An O atom (bonded to 2 Ga and 1 Zn; to 2 Ga without the defect; 3.92 Å from the defect) at an O vacancy (charge +2; the missing O was bonded to 2 In, 1 Ga and 1 Zn; nearest metals In at 2.0 Å, Zn at 2.0 Å, In at 2.4 Å, Ga at 2.6 Å and Ga at 3.6 Å) in amorphous InGaZnO_x (In/Ga/Zn molar ratio 2/3/1) was studied in r2SCAN (remark: not checked against measurements; a learned potential made the glass; without the cell's charged background, about 0.2 eV higher per unit of positive charge; with the core hole its sign may differ), where its initial-state O 1s binding-energy shift (relative to its element's mean in the defect-free film) equals -0.23 eV and its initial-state O 1s binding-energy shift (relative to the same atom without the defect) equals 0.13 eV. An O atom (bonded to 2 Ga and 1 Zn; to 2 Ga and 2 Zn without the defect; 2.81 Å from the defect) at an O vacancy holding one H (charge +1; as H on metal; the missing O was bonded to 1 Ga and 2 Zn; nearest metals Zn at 1.7 Å, Zn at 2.0 Å, Ga at 2.9 Å, Ga at 3.0 Å and Ga at 3.4 Å) in amorphous Ga-Zn-O with Ga:Zn = 1:1 was studied in r2SCAN (remark: not checked against measurements; a learned potential made the glass; without the cell's charged background, about 0.2 eV higher per unit of positive charge; with the core hole its sign may differ), where its initial-state O 1s binding-energy shift (relative to its element's mean in the defect-free film) equals 0.20 eV and its initial-state O 1s binding-energy shift (relative to the same atom without the defect) equals 0.10 eV.